Computed values

The reaction [C4H9S]* + MoO2Cl2 → Cl* + [C4H9S]MoO2Cl at a full inhibitor layer of butanethiol (bound by BuSH + F* → C4H9S* + HF; 4.2 per nm²), less one molecule per cell, on fluorine-functionalized amorphous HfO2 at a coverage of 6.7 F/nm² (1.19 nm² cell) was studied in HSE06-D3(BJ)//r2SCAN+rVV10 (remark: not checked against measurements; from a constrained structure, not a true saddle; one patch of a glass that a learned potential made; the slab has a lower form; the true top may be higher), where its apparent activation energy relative to the separated reactants equals -0.47 eV and its activation energy E_a referenced to the adsorbed state equals 0.65 eV.
The reaction [C6H6N]* + Hf(MeCp)2Me2 → Me* + [C6H6N]Hf(MeCp)2Me* (Hf(MeCp)2Me2 = dimethylbis(methylcyclopentadienyl)hafnium) at a full inhibitor layer of aniline (bound by aniline → C6H6N* + ½ H2; 2.7 per nm²) on clean (110) surface of tungsten (1.48 nm² cell) was studied in optB88-vdW//r2SCAN+rVV10 (remark: not checked against measurements), where its apparent activation energy relative to the separated reactants equals 0.25 eV, its activation energy E_a referenced to the adsorbed state equals 1.28 eV and its energy change of reaction from isolated reactants to adsorbed products equals -1.02 eV.
Within r2SCAN+rVV10, the reaction [C7H5O2]* + Ru(tmm)(CO)3 → [C7H5O2]Ru(tmm)(CO)2* + CO (Ru(tmm)(CO)3 = tricarbonyl(trimethylenemethane)ruthenium) at a full inhibitor layer of benzoic acid (bound by PhCOOH → C7H5O2* + ½ H2; 1.9 per nm²) on bare Ru(0001) (1.57 nm² cell) (remark: not checked against measurements; an unconfirmed saddle) is found to have an apparent activation energy relative to the separated reactants of 1.21 eV and an activation energy E_a referenced to the adsorbed state of 1.87 eV.
Within r2SCAN+rVV10, the reaction [C5H7O2]* + Ru(PhEt)(Et-chd) → [C5H7O2]Ru(PhEt)* + Et-chd (Ru(PhEt)(Et-chd) = (1-ethyl-1,4-cyclohexadiene)(ethylbenzene)ruthenium) at a full inhibitor layer of acetylacetone (enol) (bound by Hacac → C5H7O2* + ½ H2; 2.7 per nm²), less one molecule per cell, on bare Cu(111) (1.48 nm² cell) (remark: not checked against measurements; from a constrained structure, not a true saddle; the constraint may raise the top; the true top may be higher) is found to have an apparent activation energy relative to the separated reactants of 0.67 eV and an activation energy E_a referenced to the adsorbed state of 1.87 eV.
Within r2SCAN+rVV10, the reaction O-H* + SiH2I2 → O-SiH2I* + HI at a full inhibitor layer of (dimethylamino)trimethylsilane (bound by SiMe3(NMe2) + H* → SiC3H9* + C2H7N; 2.8 per nm²) on OH-terminated amorphous SiO2 (4.1 OH nm⁻²) (1.45 nm² cell) (remark: not checked against measurements; one patch of a glass that a learned potential made; the slab has a lower form) is found to have an apparent activation energy relative to the separated reactants of 1.14 eV, an activation energy E_a referenced to the adsorbed state of 1.56 eV, a TS energy on the inhibited surface relative to that on the uninhibited surface, each at its best site of 0.97 eV, an energy change of reaction from isolated reactants to adsorbed products of -0.34 eV and an overall energy change of reaction from isolated reactants to isolated products of -0.09 eV.
Within optB88-vdW//r2SCAN+rVV10, the reaction [C2H6N]* + Mo(CO)6 → [C2H6N]Mo(CO)5* + CO at a full inhibitor layer of bis(dimethylamino)dimethylsilane (bound by SiMe2(NMe2)2 → SiC4H12N* + C2H6N*; 1.1 per nm²) on clean (100) surface of TiN (1.78 nm² cell) (remark: not checked against measurements; an unconfirmed saddle) is found to have an apparent activation energy relative to the separated reactants of 1.36 eV and an activation energy E_a referenced to the adsorbed state of 2.12 eV.